Task: estimate the transition-state theory on r2SCAN+rVV10 result for benzotriazole adsorbed on amorphous Si3N4, surface groups: 4.3 NH2/nm² + 4.3 NH/nm² (1.16 nm² supercell, gas pressure 10 Pa) (remark: not checked against measurements; one patch of a glass that a learned potential made; the slab has a lower form).
Answer: lg θeq for molecular adsorption at 250 °C, with no reactions considered -3.4